crystal	space group	functional	occupation n_3d per Ti atom	barycentre of the filled part of the Ti 3d band referenced to the Fermi energy [eV]	occupation n_3d per Ni atom	barycentre of the filled part of the Ni 3d band referenced to the Fermi energy [eV]	occupation n_4s per Ga atom	barycentre of the filled part of the Ga 4s band referenced to the Fermi energy [eV]
orthorhombic Ti2NiGa3	No. 25	DFT-r2SCAN	2.9	-1.81	8.8	-2.04	1.0	-7.41